Calculated properties

Ga$_2$SiGeTe$_2$ [Cm, No. 8] by HSE06 (remark: doubtful: it includes the strain energy of another functional's geometry) => formation energy referenced to the R$\bar{3}$m phases of GaGeTe and GaSiTe 2.088 meV atom⁻¹
Ga$_4$SiGe$_3$Te$_4$ [Cm, No. 8] by HSE06 (remark: doubtful: it includes the strain energy of another functional's geometry) => formation energy referenced to the R$\bar{3}$m phases of GaGeTe and GaSiTe 0.929 meV atom⁻¹